Simulation summary

When a 2D sheet of Sn₂HfTe₄SSe is calculated with CHGNet 0.3.0 (machine-learned potential), the E_mix (reference: HfSn₂S₅Se and HfSn₂Te₅Se sheets of the same type) is 24.76 meV per atom.